Calculated properties

| Formula | Space group | Functional | Result |
|---|---|---|---|
| intermetallic Sc5Co2Pt | I4/mcm | r²SCAN | resistivity times mean free path along worst axis 37.0 ×10⁻¹⁶ Ω m²; spin polarisation of current -3 % |
| CoAs | Pnma | r²SCAN | mean Bader charge (Co) 0.19 e; mean Bader charge (As) -0.19 e |
| AgHf2S4 | Fd-3m | r²SCAN | mean Bader charge (Ag) 0.48 e; mean Bader charge (Hf) 2.14 e; mean Bader charge (S) -1.19 e |
| dirubidium monofluorophosphate | Pnma | r2SCAN shifted to the HSE06 gap | onset of direct absorption at 1 per μm 7.51 eV; calculated onset above band gap 1.27 eV; onset of direct absorption at 10 per μm 8.76 eV; direct absorption at 589 nm 0.00 per μm; efficiency of an ideal solar cell 0.5 μm thick by direct absorption 0.0 % |
| ScAl2Ge | P4/mmm | r²SCAN | mean Bader basin volume (Sc) 11.3 Å³; mean Bader basin volume (Al) 17.0 Å³; mean Bader basin volume (Ge) 23.7 Å³ |
| thallium barium uranium oxide Tl2Ba3UO9 | P-3m1 | r2SCAN + SOC | r2SCAN gap with the coupling 1.37 eV |
| intermetallic Ba7Sr5 | C2/m | r²SCAN | elastic constant (C46) 0.3 GPa |
| intermetallic Mg2NbRh2 | Cmmm | r²SCAN | mean Bader charge (Mg) 1.25 e; mean Bader charge (Nb) 1.25 e; mean Bader charge (Rh) -1.87 e |
| sodium copper antimonide NaCu4Sb2 | R-3m | r²SCAN | unscreened plasma energy of free electrons 4.42 eV; least unscreened plasma energy over polarisations 0.58 eV; lowest plasmon 14.03 eV; sunlight absorbed by an opaque piece 51 %; daylight through a 10 nm film 31 %; width of hyperbolic range 0.96 eV |
| Rb2CdSiTe4 | I-42m | HSE | calculated band gap 1.87 eV |
| lithium yttrium plutonium telluride Li4Y3PuTe8 | R-3m | r2SCAN+rVV10 | electron density of states mass 6.0 m_e; effective density of conduction states at 300 K 3.7e+20 per cm³; distance to the next conduction band of its spin 0.00 eV; distance to the conduction bottom of the other spin 0.46 eV; hole mass 0.50 m_e; hole density of states mass 0.35 m_e |
| Li5SbS3I2 | Pnnm | r2SCAN + SOC | valence spin splitting 0.00 meV; valence spin splitting coefficient α 0.00 eV Å; conduction spin splitting 0.00 meV; conduction spin splitting coefficient α 0.00 eV Å |
| MnRu2Ir5 | I4/mmm | r²SCAN | resistivity times mean free path along worst axis 13.7 ×10⁻¹⁶ Ω m²; spin polarisation of current 23 % |
| intermetallic BaZn5 | Cmcm | r²SCAN | reflectance (450 nm) 59 %; reflectance (550 nm) 61 %; reflectance (633 nm) 58 %; reflectance (650 nm) 58 % |
| lanthanum yttrium selenide LaYSe3 | Pnma | r2SCAN+rVV10 shifted to the HSE06 gap | refractive index at 589 nm (along a) 3.08; refractive index at 589 nm (along b) 3.14; refractive index at 589 nm (along c) 3.18 |
| Zn5TeSe4 | R3m | r2SCAN shifted to the HSE06 gap + SOC | refractive index at long wavelengths 2.54; electronic permittivity 6.47; refractive index at 589 nm 2.73; birefringence at long wavelengths 0.005; birefringence at 589 nm 0.050; onset of direct absorption at 1 per μm 2.22 eV |